First-principles data

- NbCrGe (space group P-62m): r2SCAN+rVV10 volume 15.4 Å³/atom
- magnesium vanadium nitride (Mg2VN3) (space group Cmc21): r2SCAN+rVV10 volume 11.9 Å³/atom